{"compound": "Zn5Te4Se", "space_group": "P3m1", "method": "G0W0 from r2SCAN", "electron Fermi-surface complexity factor from one-shot GW": 0.9, "G0W0 electron effective mass along the lightest direction [m_0]": 0.18, "m_e* (G0W0, heaviest direction) [m_0]": 0.75, "assured Fermi surface complexity factor for electrons from G0W0": 0.9, "assured electron density-of-states effective mass (G0W0) [m_0]": 0.23}
{"compound": "alpha-lead(II) oxide", "method": "G0W0 from r2SCAN", "electron Fermi-surface complexity factor from one-shot GW": 2.3, "G0W0 electron effective mass along the lightest direction [m_0]": 0.36, "m_e* (G0W0, heaviest direction) [m_0]": 0.43, "assured Fermi surface complexity factor for electrons from G0W0": 2.3, "assured electron density-of-states effective mass (G0W0) [m_0]": 0.66}
{"compound": "Ba3TiO5", "space_group": "I4/mcm", "method": "G0W0 from r2SCAN", "electron Fermi-surface complexity factor from one-shot GW": 1, "G0W0 electron effective mass along the lightest direction [m_0]": 0.94, "m_e* (G0W0, heaviest direction) [m_0]": 1.61, "assured Fermi surface complexity factor for electrons from G0W0": 0.9, "assured electron density-of-states effective mass (G0W0) [m_0]": 1.23}
{"compound": "rhombohedral BTO", "space_group": "R3m, #160", "method": "G0W0 from r2SCAN", "electron Fermi-surface complexity factor from one-shot GW": 2.6, "G0W0 electron effective mass along the lightest direction [m_0]": 1.44, "m_e* (G0W0, heaviest direction) [m_0]": 2.05, "assured Fermi surface complexity factor for electrons from G0W0": 2.6, "assured electron density-of-states effective mass (G0W0) [m_0]": 3.44}
{"compound": "GeNb2O6", "space_group": "C2/c, #15", "method": "G0W0 from r2SCAN", "electron Fermi-surface complexity factor from one-shot GW": 3.8, "G0W0 electron effective mass along the lightest direction [m_0]": 1.37, "m_e* (G0W0, heaviest direction) [m_0]": 2.02, "assured Fermi surface complexity factor for electrons from G0W0": 3.8, "assured electron density-of-states effective mass (G0W0) [m_0]": 4.02}
{"compound": "O6SnTi2", "space_group": "P-31m, #162", "method": "G0W0 from r2SCAN", "electron Fermi-surface complexity factor from one-shot GW": 2, "G0W0 electron effective mass along the lightest direction [m_0]": 0.74, "m_e* (G0W0, heaviest direction) [m_0]": 1.04, "assured Fermi surface complexity factor for electrons from G0W0": 2, "assured electron density-of-states effective mass (G0W0) [m_0]": 1.28}